Calculated properties

1. Na4Ga3Si3O12Cl (space group P-43n): DFT (r2SCAN) α$_e$ 2.79, electron polaron binding energy 155 meV, e⁻ polaron eff. mass 0.86 m_e, hole Fröhlich coupling constant 14.5, average longitudinal optical (LO) phonon energy 53 meV
2. CaScF5 (space group Immm): DFT (r2SCAN) (remark: without LO-TO splitting) maximum zone-center phonon frequency (no LO-TO splitting) 551 cm-1
3. MgGaF6 (space group Fm-3m): DFT (r2SCAN) phonon free energy F$_{ph}$(50 K) 48 meV/atom, phonon free energy F$_{ph}$(100 K) 45 meV/atom, phonon free energy F$_{ph}$(200 K) 30 meV/atom, phonon free energy F$_{ph}$(298 K) 7 meV/atom, phonon free energy F$_{ph}$(600 K) -105 meV/atom, phonon free energy F$_{ph}$(1000 K) -311 meV/atom
4. Sc2Te3 (space group Fddd), electrons: HSE06 + SOC thermoelectric power at 900 K and a carrier density of 1e+18 cm⁻³ -9 μV K⁻¹, thermoelectric power at 900 K and a carrier density of 1e+19 cm⁻³ -109 μV K⁻¹, thermoelectric power at 900 K and a carrier density of 1e+20 cm⁻³ -226 μV K⁻¹, thermoelectric power at 900 K and a carrier density of 1e+21 cm⁻³ -82 μV K⁻¹
5. Tl2HgSiSe4 (space group I-42m): r²SCAN and r²SCAN+rVV10 (remark: signs depend on the cell's orientation) ionic part of the EO coefficient r$_{41}$ -4.28 pm/V, ionic part of the EO coefficient r$_{63}$ -2.40 pm/V
6. MgSe$_2$O$_5$ (space group Pbcn), hole carriers: r²SCAN + SOC thermoelectric power at 900 K and a carrier density of 1e+18 cm⁻³ 705 μV K⁻¹, thermoelectric power at 900 K and a carrier density of 1e+19 cm⁻³ 507 μV K⁻¹, thermoelectric power at 900 K and a carrier density of 1e+20 cm⁻³ 310 μV K⁻¹, thermoelectric power at 900 K and a carrier density of 1e+21 cm⁻³ 127 μV K⁻¹
7. LaCuMgSe$_3$ (space group P2$_1$/m): DFT (r2SCAN) rms displacement of La along the a axis at 298 K 0.097 angstrom, rms displacement of La along the b axis at 298 K 0.079 angstrom, rms displacement of La along c at 298 K 0.095 angstrom, rms displacement of Cu along the a axis at 298 K 0.129 angstrom, rms displacement of Cu along the b axis at 298 K 0.115 angstrom, rms displacement of Cu along c at 298 K 0.107 angstrom
8. SbTeI (space group C2/m): r²SCAN and r²SCAN+rVV10 highest infrared-active longitudinal optical mode frequency 179 cm-1
9. Ba$_2$LaMoO$_6$ (space group C2/m): r²SCAN+U and HSE06 high-frequency dielectric constant ε$_∞$ 4.56, ε$_{ion}$ 38.4, index of refraction 2.14, optical anisotropy Δn 0.031, sub-gap reflectivity R 0.131, electronic dipole polarizability 20.7 Å³ per formula unit
10. spinel MgGa2O4 (space group Fd-3m): DFT (r2SCAN) minimum magnesium–oxygen bond distance d$_{min}$ 1.97 angstrom, minimum gallium–oxygen bond distance d$_{min}$ 2.00 angstrom
11. SrIn$_2$SnO$_6$ (space group R$\bar{3}$), at 600 K: DFT (r2SCAN) single-grain lattice thermal conductivity κ$_l$ (a axis, 100 nm grain) 3.7 W/mK, b-axis κ$_{ph}$ within one 100 nm crystallite 3.7 W/mK, single-grain lattice thermal conductivity κ$_l$ (c axis, 100 nm grain) 1.6 W/mK
12. wülfingite (Zn(OH)$_2$), at 300 K: DFT (r2SCAN) 50% thermal conductivity accumulation frequency at 100 nm grain size 54 cm-1, 90% thermal conductivity accumulation frequency at 100 nm grain size 106 cm-1